First-principles data

[RPBE on rescaled rev-vdW-DF2 geometries] phosphorus diffusion from below toward the Pd(111) surface, 1.7 P atoms/nm², from its most stable site up to 2.15 Å deep to that on the surface (remark: not checked against measurements): overall barrier (without zero-point energy) = 1.23 eV
[HSE06-D3(BJ)//r2SCAN+rVV10 with a ωB97M-V cluster correction] α-cristobalite SiO2(101) surface with 4.9 single silanol groups/nm², reaction O-AlMe2* + H2 → O-AlHMe* + CH4 (co-reactant's ligand exchange; following O-H* + AlMe3 → O-AlMe2* + CH4; the grafted Al is bonded to one O and one OH of the surface), 1.63 nm² cell (remark: r2SCAN+rVV10 missed its lab check on barriers; includes a rearrangement after desorption): overall barrier (largest rise from any state to a later one, desorption included) = 1.88 eV
[RPBE on rescaled rev-vdW-DF2 geometries] inward S diffusion step at the TiSi(210) surface terminated by Si and Ti, axes b < c < a, 1.0 S atoms/nm², from its most stable site on the surface to that up to 2.15 Å deep (remark: not checked against measurements; the saddle leads to a state with a displaced host atom): overall barrier (without zero-point energy) = 3.97 eV
[rev-vdW-DF2] nitrogen diffusion from below toward the Ru(10-11) surface, 1.5 N atoms/nm², from its most stable site 2.15 to 4.3 Å deep to that up to 2.15 Å deep (remark: this method missed its lab check): overall barrier (without zero-point energy) = 1.20 eV, zero-point correction to the barrier = 0 eV, rate prefactor (300 °C) = 5.8e+12 s⁻¹